Task: estimate the PBE result for Fe2 La1 O6 Sr1 (space group P4/mmm) (moments aligned ferromagnetically).
Answer: ΔH_f -2.35 eV/atom

Task: estimate the LDA result for Hg2 Te3 Zn1 (space group C2) (remark: doubtful: it includes the strain energy of another functional's geometry).
Answer: ΔH_f -0.16 eV/atom

Q: What does PBE+U give for Fe1 O2 Rb1 (space group Pna21)?
A: The ΔH_f is -1.78 eV/atom.

Task: estimate the PBEsol result for Ag1 Cu2 Ni1 (space group Pmm2).
Answer: ΔH_f 0.14 eV/atom

Q: What does MACE-MPA-0+D3(BJ) (machine-learned potential) give for HfZr3S8 (space group C2/c)?
A: The ΔH_f is -1.53 eV/atom.

Q: What does PBE give for Mg2 S3 Se1 Zn2 (space group P1) (P1 chemical order, 50% hetero-pairs) (remark: doubtful: it relaxed to a cell whose proportions differ from the given one's by over 8%)?
A: The ΔH_f is -1.07 eV/atom.

Task: estimate the PW91 result for O5 Ta1 V1 (space group I4mm).
Answer: ΔH_f -2.50 eV/atom

Q: What does PBEsol give for In4 S3 Se1 (space group P3m1) (remark: doubtful: it includes the strain energy of another functional's geometry)?
A: The ΔH_f is -0.56 eV/atom.

Task: estimate the PBEsol result for Pb4 S1 Se3 (space group P-6m2).
Answer: ΔH_f -0.41 eV/atom

Task: estimate the SevenNet-0+D3(BJ) (machine-learned potential) result for S4 Se3 Zn7 (space group R3m) (R3m chemical order, 14% hetero-pairs).
Answer: ΔH_f -0.78 eV/atom

Task: estimate the PBE result for C2 Nb1 Si1 (space group P3m1).
Answer: ΔH_f 0.04 eV/atom

Task: estimate the PBEsol result for TiVC2 (space group Imma) (remark: doubtful: it includes the strain energy of another functional's geometry).
Answer: ΔH_f -0.70 eV/atom